Simulation summary

MgGa2SiAs4 (Fmm2) | SG4 | calculated energy gap 0.73 eV
Ti5IrGa2 (I4/mmm) | MACE-MPA-0 (machine-learned potential) | B0 130 GPa
TiZrBi (P4/nmm), on the lattice of ScZrBi | PBEsol+U | N(E) within ~0.2 eV of EF 1.476 states/eV per atom
Mn3FeGe2F12 (C2), in the Mn3FeSn2F12 lattice | SCAN+rVV10 | net magnetic moment μ 1.06 Bohr magnetons per atom
Rh2CoNiAl4 (R-3m) | PET-OMat-S (machine-learned potential) (remark: doubtful: the cell is unstable against strain in DFT) | Voigt–Reuss–Hill shear modulus 38.50 GPa | Young's modulus (Voigt–Reuss–Hill average) 107.6 GPa | elastic tensor component C11 283.9 GPa | elastic tensor component C12 137.5 GPa | elastic tensor component C13 102.7 GPa | elastic tensor component C33 320.0 GPa
ordered Mg0.5Zn0.5S (P-4m2), (001)-plane biaxial strain: +1.5% | SCAN | elastic strain energy 2.409 meV atom⁻¹ | mean in-plane stress (negative in compression) 1.229 GPa
CsRbNaAs (P6_3mc), P = 2 GPa | TASK | CBM effective mass 0.29 mₑ
Pt3CuGe6 (R-3m), +3% strain along [0001], no Poisson relaxation | TPSS | calculated energy gap 0.00 eV